Computed values

When MgIn₂Ga (R3m, No. 160) is calculated with r2SCAN meta-GGA, the calculated density is 5.53 g cm⁻³, the E_hull (compound itself excluded from the hull) is 37 meV atom⁻¹, the cohesive energy per atom is 2.41 eV atom⁻¹ and the DOS at the Fermi level is 0.25 per eV per atom. We ran r2SCAN meta-GGA on La2Ge2AsN5 (P21) (no spin) and found that its calculated density is 5.97 g cm⁻³ and its cohesive energy per atom is 4.95 eV atom⁻¹.